Crystal & Space group & Case & Method & Holes' deformation potential [eV] \\
\hline
Zn₂Si₂SbAs₃ & C2 & temperature: 600, bands: hse06, carriers: holes, doping: 19 & strained cells' levels (r2SCAN, without spin-orbit coupling) & 1.6 \\
stannite CdCu₂SiTe₄ & I4̄2m & - & strained cells' levels (r2SCAN, without spin-orbit coupling) & 2.1 \\
AlCd₂CuS₄ & I4̄ & temperature: 600, bands: hse06, carriers: holes, doping: 19 & strained cells' levels (r2SCAN, without spin-orbit coupling) & 0.6 \\
silicon ditelluride (SiTe₂) & C2/c & - & strained cells' levels (r2SCAN, without spin-orbit coupling) & 1.9 \\
RhScTe & F4̄3m & - & strained cells' levels (r2SCAN, without spin-orbit coupling) & 1.6 \\
ZnCdGe₂P₄ & I4̄ & - & strained cells' levels (r2SCAN, without spin-orbit coupling) & 1.6 \\
AlKH₂ & Cmcm & - & strained cells' levels (r2SCAN, without spin-orbit coupling) & 3.1 \\
CdMg₃S₄ & P4̄3m & - & strained cells' levels (r2SCAN, without spin-orbit coupling) & 1.5 \\
orthorhombic silicon diarsenide & Pbam & - & strained cells' levels (r2SCAN, without spin-orbit coupling) & 3.3 \\
zirconium(II) iodide (ZrI₂) & R3m & - & strained cells' levels (r2SCAN, without spin-orbit coupling) & 0.7 \\
Al₂SbP & I4̄2d & - & strained cells' levels (r2SCAN, without spin-orbit coupling) & 1.9 \\
NaBeAs & P63/mmc & - & strained cells' levels (r2SCAN, without spin-orbit coupling) & 3.2 \\
ZnMg₃Se₄ & P4̄3m & - & strained cells' levels (r2SCAN, without spin-orbit coupling) & 1.2 \\
Sr5Bi2O2 & P4/mmm & - & strained cells' levels (r2SCAN, without spin-orbit coupling) & 3.2 \\
Sc₄C₃ & I4̄3d & - & strained cells' levels (r2SCAN, without spin-orbit coupling) & 0.4 \\
AgTl₃Te₂ & P2₁/c & - & strained cells' levels (r2SCAN, without spin-orbit coupling) & 1.7 \\
indium(II) telluride (InTe) & P6₃/mmc & - & strained cells' levels (r2SCAN, without spin-orbit coupling) & 2.5 \\
LaAgOS & P4/nmm & - & strained cells' levels (r2SCAN, without spin-orbit coupling) & 1.4 \\
NbSe2Br2 & P-1 & - & strained cells' levels (r2SCAN, without spin-orbit coupling) & 0.8 \\
AlInAg₂Se₄ & I4̄ & - & strained cells' levels (r2SCAN, without spin-orbit coupling) & 2.0 \\
Bi4Al2S9 & P-3c1 & - & strained cells' levels (r2SCAN, without spin-orbit coupling) & 1.8 \\
YWB4 & Pbam & - & strained cells' levels (r2SCAN, without spin-orbit coupling) & 3.5 \\
Cd₄TeSe₃ & Pmm2 & - & strained cells' levels (r2SCAN, without spin-orbit coupling) & 2.1 \\
ZnMg₂As₂ & P3m1 & - & strained cells' levels (r2SCAN, without spin-orbit coupling) & 3.2 \\
ZnGeAsP & I2₁2₁2₁ & - & strained cells' levels (r2SCAN, without spin-orbit coupling) & 1.9 \\
NiMgLa₂O₆ & R3̄ & - & strained cells' levels (r2SCAN, without spin-orbit coupling) & 1.2 \\
orthorhombic calcium zirconium trioxide & Pnma & - & strained cells' levels (r2SCAN, without spin-orbit coupling) & 2.9 \\
BeMgGe₂As₄ & I4̄ & - & strained cells' levels (r2SCAN, without spin-orbit coupling) & 2.2 \\
thorium(IV) selenide (ThSe₂) & Pnma & - & strained cells' levels (r2SCAN, without spin-orbit coupling) & 1.7 \\
thorium oxide telluride (ThOTe) & P4/nmm & - & strained cells' levels (r2SCAN, without spin-orbit coupling) & 4.3 \\
LiCuIn2Te4 & I-4 & - & strained cells' levels (r2SCAN, without spin-orbit coupling) & 1.0 \\
Be2GeSiAs4 & I-4 & - & strained cells' levels (r2SCAN, without spin-orbit coupling) & 2.2 \\